DFT results

A vacancy on the Ga sublattice (V_Ga) in wurtzite GaN [P6₃mc] (charge -1, spin 1, about Cs symmetry, nucleus: Ga with 4 N at 1.86 to 1.97 Å, 3.87 Å from the atom with the most spin) was studied in DD-PBE0 on HSE06 geometries (remark: the isotropic part lacks core polarization), where its isotropic ⁶⁹Ga hyperfine coupling a equals -8.24 MHz and its axial ⁶⁹Ga hyperfine coupling b (A∥ = a + 2b) equals 0.17 MHz.